Task: estimate the hybrid DFT (HSE06) result for the (11-20) surface of hexagonal antiperovskite Ba3NSb (P63/mmc) (15.2 Å film).
Answer: ionization potential (IP) 2.32 eV

Q: What does r²SCAN+rVV10 give for the (100) surface of KAlF4 (I-4m2) (18.3 Å film)?
A: The ionization potential (IP) is 9.36 eV.

Q: What does optB88-vdW give for a (11-20)-oriented ordered GaP0.2As0.8 surface (R3m) (4.0 Å thick)?
A: The ionization potential (IP) is 5.40 eV.

Q: What does DFT-PBE give for a (11-20)-oriented ordered Al0.5Ga0.5P surface (P3m1) (5.8 Å thick)?
A: The ionization potential (IP) is 5.72 eV.

Q: What does DFT (LDA) give for a (11-20)-oriented HgGeSb2 surface (R3m) (4.5 Å thick)?
A: The ionization potential (IP) is 5.00 eV.

Q: What does PBEsol+D3(BJ) give for a (10-11)-oriented SnGe2 surface (P-3m1) (d_slab = 10.3 Å, hydrogen termination)?
A: The ionization potential (IP) is 4.40 eV.

Task: estimate the HSE06@PBE result for an ultrathin sheet of 4H-tin disulfide (P63mc) (layer count 3).
Answer: ionization potential (IP) 7.22 eV
Measurements on SnS2 (P-3m1) find an ionisation energy of 6.44 eV (single crystal, 300 K, slight surface contamination, possible band bending, XPS).

Task: estimate the DFT-PBEsol result for a sheet of Mo2SeS3.
Answer: ionization potential (IP) 5.75 eV

Task: estimate the revPBE+D3(BJ) result for a (0001)-oriented β-silicon nitride surface (4.4 Å thick).
Answer: ionization potential (IP) 5.72 eV

Q: What does DFT (r2SCAN) give for the (11-20) surface of GaAl2As2P (P3m1) (5.9 Å film)?
A: The ionization potential (IP) is 5.62 eV.

Q: What does PBE+D3(BJ) give for an ultrathin sheet of ordered PtSe0.75S0.75Te0.5 (remark: doubtful)?
A: The ionization potential (IP) is 4.83 eV.

Task: estimate the HSEsol result for the (11-20) surface of akimotoite (magnesium metasilicate) (R-3) (4.7 Å thick).
Answer: ionization potential (IP) 7.82 eV